At the binary-encounter-Bethe (BEB) theory on G0W0 levels//ωB97X-D3(BJ) level, gaseous Zr(MeCp)Me (name: methyl(methylcyclopentadienyl)zirconium) (remark: not checked against measurements) shows a total electron-impact ionization cross section at 8 eV of 0.938 Å², a total electron-impact ionization cross section at 10 eV of 2.38 Å², a total electron-impact ionization cross section at 12 eV of 4.11 Å², a total electron-impact ionization cross section at 15 eV of 7.18 Å², a total electron-impact ionization cross section at 20 eV of 12.5 Å² and a total electron-impact ionization cross section at 30 eV of 19.6 Å².

According to binary-encounter-Bethe (BEB) theory on G0W0 levels//ωB97X-D3(BJ), gaseous Ni(dmap)2 (name: bis(1-dimethylamino-2-propoxo)nickel) (remark: not checked against measurements) has a total electron-impact ionization cross section at 8 eV of 0.127 Å², a total electron-impact ionization cross section at 10 eV of 0.955 Å², a total electron-impact ionization cross section at 12 eV of 2.33 Å², a total electron-impact ionization cross section at 15 eV of 6.14 Å², a total electron-impact ionization cross section at 20 eV of 14.8 Å² and a total electron-impact ionization cross section at 30 eV of 27.9 Å².

According to binary-encounter-Bethe (BEB) theory on G0W0 levels//ωB97X-D3(BJ), gaseous TaCl3(NMe2) (name: trichloro(dimethylamido)tantalum) (remark: not checked against measurements) has a total electron-impact ionization cross section at 8 eV of 0.158 Å², a total electron-impact ionization cross section at 10 eV of 0.463 Å², a total electron-impact ionization cross section at 12 eV of 1.03 Å², a total electron-impact ionization cross section at 15 eV of 3.97 Å², a total electron-impact ionization cross section at 20 eV of 9.55 Å² and a total electron-impact ionization cross section at 30 eV of 17.0 Å².

At the binary-encounter-Bethe (BEB) theory on G0W0 levels//ωB97X-D3(BJ) level, gaseous Ru(Me-amd)2 (name: bis(N,N'-dimethylacetamidinato)ruthenium) (remark: not checked against measurements) shows a total electron-impact ionization cross section at 8 eV of 0.705 Å², a total electron-impact ionization cross section at 10 eV of 2.55 Å², a total electron-impact ionization cross section at 12 eV of 4.82 Å², a total electron-impact ionization cross section at 15 eV of 9.02 Å², a total electron-impact ionization cross section at 20 eV of 17.6 Å² and a total electron-impact ionization cross section at 30 eV of 29.6 Å².

According to binary-encounter-Bethe (BEB) theory on G0W0 levels//ωB97X-D3(BJ), gaseous Co(OH) (name: hydroxocobalt) (remark: not checked against measurements; spin-contaminated) has a total electron-impact ionization cross section at 8 eV of 0.0296 Å², a total electron-impact ionization cross section at 10 eV of 0.219 Å², a total electron-impact ionization cross section at 12 eV of 0.639 Å², a total electron-impact ionization cross section at 15 eV of 1.43 Å², a total electron-impact ionization cross section at 20 eV of 2.67 Å² and a total electron-impact ionization cross section at 30 eV of 4.29 Å².

According to binary-encounter-Bethe (BEB) theory on G0W0 levels//ωB97X-D3(BJ), gaseous Cu(CO) (name: carbonylcopper) (remark: not checked against measurements) has a total electron-impact ionization cross section at 8 eV of 0.304 Å², a total electron-impact ionization cross section at 10 eV of 0.723 Å², a total electron-impact ionization cross section at 12 eV of 1.29 Å², a total electron-impact ionization cross section at 15 eV of 2.05 Å², a total electron-impact ionization cross section at 20 eV of 3.30 Å² and a total electron-impact ionization cross section at 30 eV of 5.21 Å².

At the binary-encounter-Bethe (BEB) theory on G0W0 levels//ωB97X-D3(BJ) level, gaseous Pt(CO)2(py) (name: dicarbonyl(pyridine)platinum) (remark: not checked against measurements) shows a total electron-impact ionization cross section at 8 eV of 0.00889 Å², a total electron-impact ionization cross section at 10 eV of 1.01 Å², a total electron-impact ionization cross section at 12 eV of 2.57 Å², a total electron-impact ionization cross section at 15 eV of 5.17 Å², a total electron-impact ionization cross section at 20 eV of 10.6 Å² and a total electron-impact ionization cross section at 30 eV of 18.7 Å².

According to binary-encounter-Bethe (BEB) theory on G0W0 levels//ωB97X-D3(BJ), gaseous RhCp(SMe2) (name: (cyclopentadienyl)(dimethyl sulfide)rhodium) (remark: not checked against measurements; a ground state's spin is unsure) has a total electron-impact ionization cross section at 8 eV of 0.831 Å², a total electron-impact ionization cross section at 10 eV of 2.66 Å², a total electron-impact ionization cross section at 12 eV of 4.80 Å², a total electron-impact ionization cross section at 15 eV of 8.58 Å², a total electron-impact ionization cross section at 20 eV of 15.2 Å² and a total electron-impact ionization cross section at 30 eV of 24.3 Å².

At the binary-encounter-Bethe (BEB) theory on G0W0 levels//ωB97X-D3(BJ) level, gaseous Au(PH3) (name: (phosphine)gold) (remark: not checked against measurements) shows a total electron-impact ionization cross section at 8 eV of 0.416 Å², a total electron-impact ionization cross section at 10 eV of 0.940 Å², a total electron-impact ionization cross section at 12 eV of 1.96 Å², a total electron-impact ionization cross section at 15 eV of 3.65 Å², a total electron-impact ionization cross section at 20 eV of 6.52 Å² and a total electron-impact ionization cross section at 30 eV of 10.0 Å².

At the binary-encounter-Bethe (BEB) theory on G0W0 levels//ωB97X-D3(BJ) level, gaseous Ta(OH) (name: hydroxotantalum) (remark: not checked against measurements) shows a total electron-impact ionization cross section at 8 eV of 0.774 Å², a total electron-impact ionization cross section at 10 eV of 2.24 Å², a total electron-impact ionization cross section at 12 eV of 3.45 Å², a total electron-impact ionization cross section at 15 eV of 4.92 Å², a total electron-impact ionization cross section at 20 eV of 6.73 Å² and a total electron-impact ionization cross section at 30 eV of 8.55 Å².